Simulation summary

compound  symmetry  theory  remark  result
FeRh4ZnGa2  P4/mmm  r²SCAN  -  ⟨V_Bader⟩(Fe) 9.9 Å³; ⟨V_Bader⟩(Rh) 16.2 Å³; ⟨V_Bader⟩(Zn) 10.2 Å³; ⟨V_Bader⟩(Ga) 10.9 Å³
tetragonal Al2MnZn  I4/mmm, #139  r²SCAN  -  manganese 3d density of states at the Fermi energy per eV per manganese atom 0.48; zinc 3d density of states at the Fermi energy per eV per zinc atom 0.009; aluminum 3p density of states at the Fermi energy per eV per aluminum atom 0.12
hexagonal NiPPd  P-62m, #189  r²SCAN  metallic, and in good metals electrons carry most of the heat  electronic thermal conductivity κe at room temperature estimated using the Wiedemann-Franz law 18 W/m-K; B/G ratio 6.81; compressional wave velocity 5.08 km s⁻¹; S-wave velocity VS 1.78 km s⁻¹; mean sound speed 2.02 km s⁻¹; Debye temperature θD 260 K; minimum lattice thermal conductivity 0.89 W/m-K
K2GeOS2  C2/m  r²SCAN+rVV10  -  theoretical direct band gap 3.52 eV
tetragonal garnet CaGeO3  -  r²SCAN  -  electron effective mass m* 0.43 m_0
orthorhombic ordered TaW2.5Mo0.5  Pbam, #55  r²SCAN  -  interband imaginary permittivity ε″ at 0.5 eV 39; interband imaginary permittivity ε″ at 0.75 eV 29; interband imaginary permittivity ε″ at 1 eV 30; interband imaginary permittivity ε″ at 1.25 eV 32; interband imaginary permittivity ε″ at 1.5 eV 31; interband imaginary permittivity ε″ at 2 eV 22
trigonal F6KPbRb  P-31c, #163  r²SCAN  -  electron effective mass in the ab plane 1.3 m_0; c-axis electron effective mass 1.4 m_0
Li2FeBr4  Cmmm  r²SCAN+U  -  elastic constant C11 34.5 GPa; elastic constant C12 14.7 GPa; elastic constant C13 8.7 GPa; elastic constant C22 41.0 GPa; elastic constant C23 15.2 GPa; elastic constant C33 53.8 GPa